formula & symmetry & system & experimental value & functional & calculated band gap [eV] \\
\hline
Hf1 S2 Se1 Sn1 Te3 Zr1 & Cm, #8 & - & - & HISS & 0.00 \\
Cl1 O2 Sb1 Sr1 & P2$_{1}$/m, #11 & (010) face, 6.2 Å film & - & SCAN+rVV10 & 3.72 \\
Ag2 Mg1 Zn1 & Fm$\bar{3}$m, #225 & (110) face, 6.8 Å film & - & vdW-DF3-opt2 & 0.00 \\
B2 CoAl & Pm-3m & - & band gap = 0 eV (metallic, no gap) & r²SCAN+SOC & 0.00 \\